Calculated properties

DFT (LDA) predicts that Tl2HSBr in #99 (remark: without LO-TO splitting) has an ω_max(Γ) of 2450 cm^-1.
HSE06+D3 predicts that chlorine azide in #36 (P = 8 GPa) has a longest Cl–neighbour distance in the first coordination sphere of 1.707 Å and a relative volume change of -30.34 %.